Crystal  Symmetry  Method  Remark  E_form [eV per atom]  expt.
Ge3N4  I-43d  PBEsol  doubtful: it includes the strain energy of another functional's geometry  -0.1  Ge3N4 (phase not stated): formation enthalpy = -61.9 kJ/mol (298 K)
SnSiC2  #186  PBEsol  -  0.4  -
InAl2N3  #8  PBEsol  -  -0.9  -
niobium pentoxide  #59  r²SCAN  -  -2.9  Nb2O5 (high-temperature form, P2/m): formation enthalpy = -454 kcal/mol (298 K)
Co7Zn3Ga4  #146  PBE  -  -0.1  -
VMoS2Te2  P-6m2  PBE  doubtful: it includes the strain energy of another functional's geometry  -0.5  -
YAlAs2  #123  r2SCAN+rVV10  -  -0.9  -
NbMo3S4Se4  Pm  PBE+D3(BJ)  -  -0.9  -
TaHfN  #157  r²SCAN  -  -1.3  -
LiBiO3  R3c  PBE  doubtful: it includes the strain energy of another functional's geometry  -1.1  -
TiBiAl2O6  #155  r²SCAN  -  -2.5  -
MgZnGa4N4F4  #216  SevenNet-0 (machine-learned potential)  -  -1.1  -